isolated neutral Sr–Nb atom pair, lowest electronic state found, head-on collision, by centre-of-mass energy; scalar-relativistic ωB97M-V (remark: not checked against measurements); distance of closest approach (at 1000 eV) 0.648 Å; distance of closest approach (at 3000 eV) 0.4639 Å
isolated neutral Sr–Ba atom pair, lowest electronic state found, head-on collision, by centre-of-mass energy; scalar-relativistic r2SCAN (remark: not checked against measurements); distance of closest approach (at 1 eV) 2.675 Å; distance of closest approach (at 3 eV) 2.354 Å; distance of closest approach (at 10 eV) 1.988 Å; distance of closest approach (at 30 eV) 1.647 Å; distance of closest approach (at 100 eV) 1.285 Å; distance of closest approach (at 300 eV) 0.976 Å
isolated neutral He–As atom pair, lowest electronic state found, head-on collision, by centre-of-mass energy; scalar-relativistic Hartree-Fock (remark: not checked against measurements); distance of closest approach (at 1000 eV) 0.2316 Å; distance of closest approach (at 3000 eV) 0.1319 Å
isolated neutral K–Ta atom pair, lowest electronic state found, head-on collision, by centre-of-mass energy; scalar-relativistic CCSD(T) (remark: not checked against measurements; lacks spin-orbit coupling, which matters here; less sure, as one determinant describes the pair poorly); distance of closest approach (at 1 eV) 2.318 Å; distance of closest approach (at 3 eV) 2.010 Å
an isolated pair of neutral N and Si atoms, lowest electronic state found, head-on collision, by centre-of-mass energy; scalar-relativistic LDA (remark: not checked against measurements); distance of closest approach (at 1000 eV) 0.3043 Å
an isolated pair of neutral Ne and Cu atoms, lowest electronic state found, head-on collision, by centre-of-mass energy; scalar-relativistic PBE0 (remark: not checked against measurements); distance of closest approach (at 1 eV) 1.837 Å; distance of closest approach (at 3 eV) 1.550 Å; distance of closest approach (at 10 eV) 1.290 Å; distance of closest approach (at 30 eV) 1.072 Å; distance of closest approach (at 100 eV) 0.833 Å; distance of closest approach (at 300 eV) 0.609 Å
isolated neutral Xe–Os atom pair, lowest electronic state found, head-on collision, by centre-of-mass energy; scalar-relativistic LDA (remark: not checked against measurements); distance of closest approach (at 300 eV) 1.017 Å; distance of closest approach (at 1000 eV) 0.762 Å; distance of closest approach (at 3000 eV) 0.561 Å
isolated neutral F–V atom pair, lowest electronic state found, head-on collision, by centre-of-mass energy; scalar-relativistic LDA (remark: not checked against measurements); distance of closest approach (at 1 eV) 1.252 Å; distance of closest approach (at 3 eV) 1.214 Å; distance of closest approach (at 10 eV) 1.119 Å; distance of closest approach (at 30 eV) 0.966 Å; distance of closest approach (at 100 eV) 0.747 Å; distance of closest approach (at 300 eV) 0.565 Å
an isolated pair of neutral Be and As atoms, lowest electronic state found, head-on collision, by centre-of-mass energy; scalar-relativistic MP2 (remark: not checked against measurements); distance of closest approach (at 1000 eV) 0.3123 Å; distance of closest approach (at 3000 eV) 0.1878 Å
isolated neutral P–Cs atom pair, lowest electronic state found, head-on collision, by centre-of-mass energy; scalar-relativistic r2SCAN (remark: not checked against measurements); distance of closest approach (at 1000 eV) 0.577 Å; distance of closest approach (at 3000 eV) 0.3864 Å
isolated neutral Kr–Hg atom pair, lowest electronic state found, head-on collision, by centre-of-mass energy; scalar-relativistic r2SCAN (remark: not checked against measurements); distance of closest approach (at 1000 eV) 0.713 Å; distance of closest approach (at 3000 eV) 0.519 Å
isolated neutral Te–Cs atom pair, lowest electronic state found, head-on collision, by centre-of-mass energy; scalar-relativistic Hartree-Fock (remark: not checked against measurements); distance of closest approach (at 1 eV) 2.546 Å; distance of closest approach (at 3 eV) 2.360 Å; distance of closest approach (at 10 eV) 2.048 Å; distance of closest approach (at 30 eV) 1.707 Å; distance of closest approach (at 100 eV) 1.343 Å; distance of closest approach (at 300 eV) 1.037 Å
an isolated pair of neutral V and Zr atoms, lowest electronic state found, head-on collision, by centre-of-mass energy; scalar-relativistic ωB97M-V (remark: not checked against measurements); distance of closest approach (at 1000 eV) 0.577 Å; distance of closest approach (at 3000 eV) 0.3976 Å
isolated neutral Kr–Re atom pair, lowest electronic state found, head-on collision, by centre-of-mass energy; scalar-relativistic PBE0 (remark: not checked against measurements; lacks spin-orbit coupling, which matters here); distance of closest approach (at 1 eV) 2.506 Å; distance of closest approach (at 3 eV) 2.124 Å; distance of closest approach (at 10 eV) 1.772 Å; distance of closest approach (at 30 eV) 1.482 Å; distance of closest approach (at 100 eV) 1.186 Å
isolated neutral C–P atom pair, lowest electronic state found, head-on collision, by centre-of-mass energy; scalar-relativistic LDA (remark: not checked against measurements); distance of closest approach (at 1000 eV) 0.2953 Å; distance of closest approach (at 3000 eV) 0.1665 Å
isolated neutral Ba–Re atom pair, lowest electronic state found, head-on collision, by centre-of-mass energy; scalar-relativistic Hartree-Fock (remark: not checked against measurements); distance of closest approach (at 300 eV) 1.025 Å; distance of closest approach (at 1000 eV) 0.765 Å; distance of closest approach (at 3000 eV) 0.563 Å
isolated neutral Nb–Hg atom pair, lowest electronic state found, head-on collision, by centre-of-mass energy; scalar-relativistic LDA (remark: not checked against measurements); distance of closest approach (at 1000 eV) 0.734 Å; distance of closest approach (at 3000 eV) 0.535 Å
an isolated pair of neutral Kr and Ag atoms, lowest electronic state found, head-on collision, by centre-of-mass energy; scalar-relativistic ωB97M-V (remark: not checked against measurements); distance of closest approach (at 1 eV) 2.306 Å; distance of closest approach (at 3 eV) 2.017 Å; distance of closest approach (at 10 eV) 1.713 Å; distance of closest approach (at 30 eV) 1.440 Å; distance of closest approach (at 100 eV) 1.149 Å; distance of closest approach (at 300 eV) 0.911 Å
isolated neutral Co–Zn atom pair, lowest electronic state found, head-on collision, by centre-of-mass energy; scalar-relativistic LDA (remark: not checked against measurements); distance of closest approach (at 1000 eV) 0.532 Å; distance of closest approach (at 3000 eV) 0.3801 Å
isolated neutral Sn–Tl atom pair, lowest electronic state found, head-on collision, by centre-of-mass energy; scalar-relativistic Hartree-Fock (remark: not checked against measurements); distance of closest approach (at 300 eV) 1.038 Å; distance of closest approach (at 1000 eV) 0.775 Å; distance of closest approach (at 3000 eV) 0.569 Å
isolated neutral Cr–I atom pair, lowest electronic state found, head-on collision, by centre-of-mass energy; scalar-relativistic Hartree-Fock (remark: not checked against measurements); distance of closest approach (at 1000 eV) 0.618 Å; distance of closest approach (at 3000 eV) 0.4386 Å
an isolated pair of neutral K and Ti atoms, lowest electronic state found, head-on collision, by centre-of-mass energy; scalar-relativistic LDA (remark: not checked against measurements); distance of closest approach (at 1000 eV) 0.4773 Å; distance of closest approach (at 3000 eV) 0.3152 Å
isolated neutral K–Mn atom pair, lowest electronic state found, head-on collision, by centre-of-mass energy; scalar-relativistic r2SCAN (remark: not checked against measurements); distance of closest approach (at 1000 eV) 0.4869 Å; distance of closest approach (at 3000 eV) 0.3261 Å
an isolated pair of neutral Mg and Hg atoms, lowest electronic state found, head-on collision, by centre-of-mass energy; scalar-relativistic LDA (remark: not checked against measurements); distance of closest approach (at 1 eV) 2.191 Å; distance of closest approach (at 3 eV) 1.943 Å; distance of closest approach (at 10 eV) 1.628 Å; distance of closest approach (at 30 eV) 1.340 Å; distance of closest approach (at 100 eV) 1.048 Å; distance of closest approach (at 300 eV) 0.796 Å